Simulation summary

1. amorphous InGaZnO4 (cooled at 3 K/ps), O atom (bonded to 1 In and 2 Ga at 1.84 to 2.18 Å), defect-free, quenched sample 3: r2SCAN with semicore states (remark: such values missed their lab check; a learned potential made the glass) C_Q (e²qQ/h) of ¹⁷O 5.48 MHz